Calculated properties

Bi4 Ca1 Mn2 Sr1 (No. 99), uniaxial strain ∥ [100]: -2.4% by PBEsol (remark: not the ground state; doubtful) => DOS near E_F (about ±0.2 eV) 0.644 states/eV per atom